α-cristobalite SiO2(101) with 4.9 single silanols per nm², reaction O-Zr(NMe2)3* → O-ZrH(NMe2)2* + MeN=CH2 (β-hydride elimination; following O-H* + Zr(NMe2)4 → O-Zr(NMe2)3* + HNMe2; the grafted Zr is bonded to one O and one OH of the surface), 1.63 nm² cell by RPBE//r2SCAN+rVV10 (remark: not checked against measurements) => activation energy 1.74 eV, reverse barrier height with respect to the products in their adsorbed state 0.35 eV, overall reaction barrier, maximum energy rise from any state to a subsequent state, including product desorption 1.74 eV
otherwise H-covered AlN(0001), reaction H2(g) + C2H5* → H* + C2H6(g) (exchange with a surface group; the molecule's H atom bonds to the surface group's C atom, and the rest of the molecule stays on the surface) at a surface Al atom, H on three top atoms in four, a neighbouring Al bears H, 1.00 nm² cell by r2SCAN+rVV10 (remark: not checked against measurements; the saddle covers only part of the step) => barrier height referenced to the adsorbed state 1.06 eV, apparent barrier referenced to separated reactants 0.68 eV, Eb,rev from an intermediate state 1.20 eV
otherwise clean Si(001)-2×1, calculated in a cell of four dimers, reaction H* + H* → H2(g) (recombinative desorption) at neighbouring atoms of two dimers in one row (Si-H and Si-H), 1.18 nm² cell by r2SCAN+rVV10 (remark: this method missed its lab check on barriers; a bare dimer is flat rather than buckled in some state; a state with two lone dangling bonds may have a lower, spin-polarized form; an unconfirmed saddle) => activation energy 2.26 eV, reverse barrier height with respect to the products in their adsorbed state 0.13 eV
a-HfO₂ (6.7 OH/nm²), reaction SiMe3Cl → SiMe3* + Cl* (SiMe3Cl = chlorotrimethylsilane), 1.19 nm² cell by HSE06-D3(BJ)//r2SCAN+rVV10 (remark: r2SCAN+rVV10 missed its lab check on barriers; a lower path may exist; one patch of a glass that a learned potential made) => surface reaction barrier starting from the adsorbed state 1.01 eV, transition-state energy referenced to the reactants at infinite separation -0.02 eV
amorphous Ta2O5 with 4.7 OH per nm², reaction O-H* + Ru(dmbd)(CO)3 → O-Ru(CO)3(dmbd·H)* (Ru(dmbd)(CO)3 = tricarbonyl(2,3-dimethylbutadiene)ruthenium), 1.27 nm² cell by rev-vdW-DF2//r2SCAN+rVV10 (remark: r2SCAN+rVV10 missed its lab check on barriers; a lower path may exist; one patch of a glass that a learned potential made; the slab has a lower form) => surface reaction barrier starting from the adsorbed state 0.90 eV, transition-state energy referenced to the reactants at infinite separation -0.06 eV
MgSiO₃ in non-crystalline form, reaction Si-O + HF → Si-F + H-O of one molecule with one Si-O bond, at one 1.62 Å bond picked as typical, with the attacked Si bonded to 4 O, and the leaving O to 1 Si and 2 Mg at angles of 98° and 130° to the bond by PBE0-D3(BJ) on r2SCAN+rVV10 geometries (remark: barely checked against measurements; a learned potential made the glass; other bonds change too; probably about 0.2 eV too low, to judge by coupled cluster on molecules; the search is unsure in glasses with a metal; the highest of 2 saddles; includes the molecule's move from another atom, where it may react more easily) => reaction barrier measured from the molecule's most stable state beside the bond 2.56 eV
beta-Si₃N₄ (0001) surface, 6.0 NH₂/nm² + 6.0 NH/nm², reaction N-H* + SiMe(NMe2)3 → N-SiMe(NMe2)2* + HNMe2 (first ligand exchange), 1.50 nm² cell by r2SCAN+rVV10 (remark: this method missed its lab check on barriers) => barrier height referenced to the adsorbed state 2.07 eV, apparent barrier referenced to separated reactants 1.40 eV, reverse barrier height with respect to the products in their adsorbed state 2.15 eV, overall reaction barrier, maximum energy rise from any state to a subsequent state, including product desorption 2.07 eV
SrTiO₃ in non-crystalline form, reaction Ti-O + H2O → Ti-OH + H-O of one molecule with one Ti-O bond, at one 1.78 Å bond picked as typical, with the attacked Ti bonded to 4 O, and the leaving O to 1 Ti and 3 Sr at angles of 99°, 108° and 133° to the bond by r2SCAN+rVV10 (remark: barely checked against measurements; a learned potential made the glass; other bonds change too; probably about 0.2 eV too low, to judge by coupled cluster on molecules; the search is unsure in glasses with a metal; includes the molecule's move from another atom, where it may react more easily; the attacked bond doesn't fully break) => reaction barrier measured from the molecule's most stable state beside the bond 1.22 eV
Ru(0001) precovered with one monolayer of H in threefold fcc hollows, reaction Ru(EtCp)2 → Ru(EtCp)* + EtCp* (Ru(EtCp)2 = bis(ethylcyclopentadienyl)ruthenium), 1.01 nm² cell by RPBE//r2SCAN+rVV10 (remark: r2SCAN+rVV10 missed its lab check on barriers; crowded by its periodic images; the saddle may be that of another motion) => surface reaction barrier starting from the adsorbed state 2.92 eV, transition-state energy referenced to the reactants at infinite separation 3.20 eV
H-covered GaP(001)-2×2, reaction Zn(CH3)2(g) + H* → ZnCH3* + CH4(g) (exchange with a surface group; the molecule's C atom bonds to the surface group's H atom, and the rest of the molecule stays on the surface) at a surface P atom, one H on each dimer, 1.18 nm² cell by ωB97M-V//r2SCAN+rVV10 (remark: not checked against measurements) => barrier height referenced to the adsorbed state 1.29 eV, apparent barrier referenced to separated reactants 0.76 eV, reverse barrier height with respect to the products in their adsorbed state 2.04 eV, overall reaction barrier, maximum energy rise from any state to a subsequent state, including product desorption 1.29 eV
Si₀.₅Ge₀.₅(001)-(2×1) at the Si in-plane lattice parameter (ε = −2.0%), otherwise clean, reaction PH* → P* + H* (decomposition of an adsorbed fragment; the group's H moves to a surface Si atom that is two bonds from its site) bridging the two atoms of one dimer (Si and Si), 2.36 nm² cell by RPBE//r2SCAN+rVV10 (remark: r2SCAN+rVV10 missed its lab check on barriers; one random arrangement of the alloy; the path was followed in a higher electronic state) => activation energy 1.01 eV, reverse activation energy 0.93 eV
otherwise clean GaN(10-10), reaction H* + H* → H2(g) (recombinative desorption) at two bonded surface atoms (Ga-H and N-H), 1.32 nm² cell by RPBE//r2SCAN+rVV10 (remark: r2SCAN+rVV10 missed its lab check on barriers) => activation energy 2.40 eV, reverse barrier height with respect to the products in their adsorbed state 0.79 eV